Pd6Ag5Ga intermetallic in Immm / r2SCAN / imaginary dielectric function ε_2 (interband only) at 3 eV: 9.0 / imaginary dielectric function ε_2 (interband only) at 5 eV: 4.6
Ba2Pd4Sn3As in P-4m2 / r2SCAN / Re ε_r at 633 nm wavelength: -8.4 / imaginary dielectric function ε_2(633 nm): 10
nickel zirconium tin sulfide NiZrSnS3 in P21/m / r2SCAN+rVV10 / electron band mass: 1.00 mₑ
C10H14MgN4O8 in P-1 / r2SCAN+rVV10 / principal component of the electric field gradient at the magnesium site: -1.17 ×10²¹ V/m² / asymmetry parameter η of the Mg EFG tensor: 0.74 / Mg quadrupolar coupling magnitude: 5.61 MHz / max. NQR freq. (Mg): 1.55 MHz